crystal & symmetry & theory & isotropic shear modulus [GPa] & Young's modulus of a randomly oriented polycrystal [GPa] & aggregate Poisson's ratio & second-order elastic constant C11 [GPa] & second-order elastic constant C12 [GPa] & second-order elastic constant C13 [GPa] & experimental value \\
\hline
alpha-SnSe & Pnma & PBE & 14.6 & 36.2 & 0.239 & 39.5 & 6.8 & 11.4 & shear modulus 9.7 GPa (ultrasonic pulse echo), Young's modulus 39 GPa (α), Poisson's ratio 0.22 (α) \\